Crystal & Space group & Theory & Result \\
\hline
CeCoGeH & P4/nmm & DFT (r2SCAN) & wavenumber shift per unit pressure of the highest-lying mode 13.2 cm-1/GPa; mode Grüneisen parameter γ of the highest optical phonon 0.98; lowest mode Grüneisen parameter γ$_{i}$, excluding modes below 50 cm-1 0.68; B 66 GPa \\
ordered CdTe$_{0.5}$S$_{0.5}$ & P$\bar{4}$m2 & r2SCAN+rVV10 & maximum phonon frequency 275 cm⁻¹; highest Γ-point LO phonon wavenumber 272 cm⁻¹; arithmetic mean of the phonon frequencies 134 cm⁻¹; first-moment Debye temperature 258 K; max. phononic bandgap width 62 cm⁻¹; energy of zero-point lattice vibrations 25.0 meV/atom \\